DFT results

We ran rev-vdW-DF2 on InMe3 adsorbed on bare cubic TaN(100), distorted (not dissociated, surface concentration 0.65E14 cm-2) (remark: the thin slab distorts; the surface is metastable, as it has a lower form; at best metastable, as a reacted form is lower in r2SCAN+rVV10) and found that its shortest bond from adsorbate In to surface N is 2.30 Å.

We ran r2SCAN+rVV10 on InCl3 adsorbed on TiN(111), with a full layer of NH in the places of the next N (coverage 1.08 per nm², intact) (remark: an idealized termination) and found that its shortest bond from adsorbate In to surface N is 2.37 Å, its shortest hydrogen bond (N-H···Cl, from the surface's H to the acceptor) is 2.17 Å and its largest change in In-Cl bond length on adsorption is 0.127 Å.